DFT results

La4PdAu3 [Pmm2], (001) surface, ending in La over Au
functional: r2SCAN
work function: 2.7 eV